DFT results

L12 Fe3Ge, +1.6% biaxial strain in the (001) plane, other dimensions held / LAK / net magnetic moment μ 2.02 μB/atom [experiment: unstrained Fe3Ge (cubic, Pm-3m): saturation moment per atom = 1.65 μB]